DFT results

| formula | space group | case | functional | remark | result |
|---|---|---|---|---|---|
| boron nitride (BN) | F-43m | B self-interstitial, M_tot = 1 μ_B at q = 0, M_tot = 0 μ_B at q = -1 | DD-r²SCAN | such values missed their lab check | vertical emission energy for radiative electron capture at charge state 0 1.24 eV; vertical photoionisation energy for electron release from charge state -1 2.31 eV; vertical transition energy for radiative hole capture, initial charge state -1 4.37 eV; vertical optical ionization energy, hole to the valence band, initial charge state 0 5.44 eV |
| the gas-phase dissociative ionization e⁻ + SbH(tBu)2 → SbH(tBu)⁺ (rearranged) + tBu + 2 e⁻ | - | - | PBE0-D3(BJ)//ωB97X-D3(BJ) | not checked against measurements | E_th (thermochemical, 0 K) 9.39 eV |
| (001)-oriented Si with an otherwise H-saturated 2×1 surface reconstruction | - | reaction Ge2H5* + H* → GeH2* + GeH4(g) (elimination from an adsorbed fragment; the group's GeH3 leaves with the other site's H, and its Ge atom bonds to that site) at the two atoms of one dimer (Si-Ge2H5 and Si-H), computational cell spanning 2.36 nm^2 | RPBE//r²SCAN+rVV10 | not checked against measurements; a higher saddle may lie on the way; the saddle covers only part of the step | energy barrier 2.45 eV |
| zircon (ZrSiO4) | - | P–N defect pair (P_Si–N_O), charge +1, spin 1/2, about Cs symmetry, nucleus: Si with 4 O at 1.62 to 1.63 Å, 3.55 Å from the atom with the most spin, mean of 2 alike | DD-PBE0 on HSE06 geometries | the isotropic part lacks core polarization | isotropic ²⁹Si hyperfine parameter A_iso 0.83 MHz; anisotropic ²⁹Si hyperfine constant b (A∥ = a + 2b) -0.34 MHz |
| CH3I* → CH3* + I* on the Al-terminated Ni2Al3(10-11) surface | - | - | harmonic transition-state theory on rev-vdW-DF2 | this method missed its lab check on barriers | decadic logarithm of the forward rate coefficient in s⁻¹ at 200 °C 9.7; decadic logarithm of the forward rate coefficient in s⁻¹ at 300 °C 10.2; decadic logarithm of the forward rate coefficient in s⁻¹ at 400 °C 10.6; base-10 logarithm of the per-site reverse rate constant in s⁻¹ at 300 °C and unit coverages -10.4; log10 of the reaction probability per gas-surface collision at 300 °C 0.0 |
| silicon vacancy at the molybdenum/silicon-terminated (110) face of MoSi2 in the C11b structure | - | non-reconstructed surface | PBEsol + transition-state theory with r²SCAN vibrations | the same calculation in r2SCAN missed its lab check on pure metals' adatoms; this ideal face wouldn't be stable in equilibrium; may not be converged with the cell's size | log₁₀ δD (surface mass transport, cm³/s, 100 °C, along [-110], stoichiometric) -37.0; log₁₀ δD (surface mass transport, cm³/s, 300 °C, along [-110], stoichiometric) -27.8; log₁₀ δD (surface mass transport, cm³/s, 400 °C, along [-110], stoichiometric) -25.2 |
| monoclinic zirconium oxide | P21/c | Ge–C defect pair (Ge_Zr–C_O), charge -1, spin 1/2, on the O site with 4 Zr at a mean 2.21 Å, about C1 symmetry, nucleus: Zr with 6 O at 2.05 to 2.30 Å and 1 C at 2.37 Å, 2.37 Å from the atom with the most spin | DD-PBE0 on HSE06 geometries | this charge is never the stable one | quadrupolar coupling constant of ⁹¹Zr -30.4 MHz; integrated spin magnetization in the atom's Voronoi volume 0.064 electrons |
| AlInP2 | P-4m2 | Si substitutional on In | HSE06 | a less sure level; may be too deep; this method missed its lab check | donor level (+1/0) above E_v 2.18 eV; donor level (+1/0) below E_c 0.09 eV |